First-principles data

Within DFT (r2SCAN), the (10-10) face of SmSnZn (#194) (terminated by a half layer of Sm, with ZnSn beneath) is found to have a perpendicular relaxation of the outermost samarium atoms away from the slab's central plane of -0.32 angstrom.

Within r²SCAN+U, O9Ti3V2 (#15) is found to have a volume of 10 Å³/atom.

Within DFT (r2SCAN), the (111) face of HoTl3 (#221) (HoTl3-terminated, with HoTl3 beneath) is found to have a tensile surface stress τ averaged over in-plane directions of 1.8 N/m.

Within r²SCAN+rVV10 with HSE06 band edges, a Vac_{As} center in AgAl3As2Te2 (#115) (remark: further charges may be stable) is found to have a photoluminescence linewidth at 300 K for recombination of a conduction-band electron with the defect in charge state +1 of 0.35 eV.

Within DFT (r2SCAN), La migration by the vacancy mechanism in BN (F-43m) (zinc-blende, on B's site, paired with a vacancy of B, charge -3) is found to have a barrier to long-range migration in three dimensions of 5.03 eV.

Within DFT (r2SCAN), the (101) face of Ca5Ge3 (#140) (terminated by a half layer of Ca, with Ca and Ge beneath) is found to have a perpendicular relaxation of the outermost calcium atoms away from the slab's central plane of -0.13 angstrom.

Within DFT (r2SCAN), He_{i} migration in WC-type NTa is found to have an E_mig along [0 0 1] of 1.13 eV and a 3D migration energy E_m (upper bound) of 2.53 eV.

The H_{i}-F_{O} complex in bixbyite In2O3 (#206) was studied in hybrid DFT (HSE06), where its E_bind for F_{O}[+] + H_{i}[+] ⇌ (F_{O}-H_{i})[2+] (> 0 is attractive) equals -0.31 eV.

Within r²SCAN with HSE06 band edges, a Zn_{Li} center in Li2O (#62) (on the 4c site with fractional coordinates (0.14, 0.25, 0.58)) is found to have a (+/−) CTL above the VBM of 5.10 eV, a (+/−) CTL below the CBM of 2.39 eV, a (−/2−) CTL above the VBM of 5.82 eV, a (−/2−) CTL below the CBM of 1.67 eV, a (2−/3−) CTL above the VBM of 6.17 eV and a (2−/3−) CTL below the CBM of 1.32 eV.

A neutral Vac_{Sn} center in orthorhombic O3SnSr (#62) (Sn-rich) was studied in DFT (r2SCAN), where its total moment difference (final − initial) equals 0.0 μ_B.

Within hybrid DFT (HSE06), the (010) face of O9P3Pr (#20) (terminated by 2 O, with 2 P beneath, from the bulk band edges) (remark: 4f levels left out) is found to have an EA of 3.8 eV.

The (100) face of CaCu3O4 (#223) (terminated by a half layer of CaCu2, with CuO4 beneath, from the bulk band edges) was studied in DFT (r2SCAN), where its EA equals 2.8 eV.